When Fe on Ti's site in rutile TiO2 [P42/mnm] (charge -1, spin 5/2, about D2h symmetry, nucleus: Ti with 6 O at 1.90 to 2.05 Å, 3.51 Å from the atom with the most spin, mean of 4 alike) is calculated with HSE06 hybrid DFT (remark: hardly checked against measurements for such a metal), the principal value of A(⁴⁷Ti) with the smallest magnitude is -0.22 MHz, the intermediate-magnitude principal value of the ⁴⁷Ti hyperfine tensor is -0.32 MHz, the largest-magnitude principal value of the ⁴⁷Ti hyperfine tensor is -0.67 MHz and the core contribution to A_iso(⁴⁷Ti) is 0.12 MHz.